crystal & space group & case & functional & specific surface energy [J m⁻²] \\
\hline
Ag2GeTe3 & Cmc21 & (010) surface & r²SCAN+rVV10 & 0.3 \\